At the rev-vdW-DF2//r²SCAN+rVV10 level, the reaction Zr(OiPr)3* + F* + iPrOH(g) → Zr(OiPr)4* + HF(g) at a top Zr atom (originally bonded to 6 F; already out on the surface, 6.4 Å from its lattice site) on fluorinated monoclinic ZrO2(-111), with 18.0 F per nm² (in a rebuilt form of the surface, 1.33 nm² cell) (remark: not checked against measurements; includes a rearrangement of the surface; the surface has many rebuilt forms, and lower ones may exist; the surface is metastable, as it has a lower form) shows a reaction energy ΔE for taking up the ligand of 0.20 eV.
According to RPBE//r²SCAN+rVV10, the reaction Hf(OCH3)3* + F* + CH3OH(g) → Hf(OCH3)4* + HF(g) at a top Hf atom (originally bonded to 6 F) on HfF4(-111) (1.78 nm² cell) (remark: not checked against measurements; a state may be metastable) has a reaction energy ΔE for taking up the ligand of 0.93 eV.
According to rev-vdW-DF2//r²SCAN+rVV10, the reaction Y(HCOO)* + F* + HCOOH(g) → Y(HCOO)2* + HF(g) at a top Y atom (originally bonded to 8 F) on YF3(010) (1.66 nm² cell) (remark: not checked against measurements) has a reaction energy ΔE for taking up the ligand of -0.13 eV.
At the ωB97M-V//r²SCAN+rVV10 level, the reaction Ga* + PMe3(g) → Ga(PMe3)* at a top Ga atom (originally bonded to 5 F) on GaF3 in amorphous form (surface unit cell of 1.39 nm²) (remark: not checked against measurements; a state may be metastable; one site of one small amorphous model) shows a reaction energy ΔE for taking up the ligand of -1.79 eV.
According to ωB97M-V//r²SCAN+rVV10, the reaction Cd* + F* + HCOOH(g) → Cd(HCOO)* + HF(g) at a top Cd atom (originally bonded to 7 F) on CdF2(111) surface (surface unit cell of 1.50 nm²) (remark: not checked against measurements; a state may be metastable) has a reaction energy ΔE for taking up the ligand of -0.25 eV.
According to r²SCAN+rVV10, the reaction ZrI* + F* + SiI4(g) → ZrI2* + SiFI3(g) at a top Zr atom (originally bonded to 6 F) on ZrF4(-111) in the β phase (surface unit cell of 1.80 nm²) (remark: not checked against measurements) has a reaction energy ΔE for taking up the ligand of 0.25 eV.
According to rev-vdW-DF2//r²SCAN+rVV10, the reaction Al* + F* + SiI4(g) → AlI* + SiFI3(g) at a top Al atom (originally bonded to 5 F) on α-AlF3 (11-20) (surface unit cell of 1.39 nm²) (remark: not checked against measurements) has a reaction energy ΔE for taking up the ligand of -0.12 eV.
At the ωB97M-V//r²SCAN+rVV10 level, the reaction In(CH3COO)* + F* + CH3COOH(g) → In(CH3COO)2* + HF(g) at a top In atom (originally bonded to 3 O and 3 F) on fluorine-terminated bixbyite-type In2O3(111) with a F surface density of 3.4 nm⁻² (surface unit cell of 1.78 nm²) (remark: not checked against measurements; a state may be metastable) shows a reaction energy ΔE for taking up the ligand of -0.19 eV.